First-principles data

[TASK] Ge vacancy near the interface of SiO2 on relaxed Si0.75Ge0.25(001), 7.9 Å into the Si0.75Ge0.25 from interface 1, at a site bonded to 1 Ge + 3 Si (remark: one site in one model; one charge is only metastable; not converged with the cell's size; the same calculation in HSE06 missed its lab check): -2/-3 trap level above the Si₀.₇₅Ge₀.₂₅ valence band edge = 1.46 eV